Computed values

Q: What does r2SCAN give for dicobalt arsenide (#62)?
A: The shear modulus of elasticity is 60 GPa and the tensile modulus is 160 GPa.

Q: What does r2SCAN+rVV10 give for Cd$_{5}$Se$_{4}$Te (#44)?
A: The shear modulus of elasticity is 14 GPa and the tensile modulus is 39 GPa.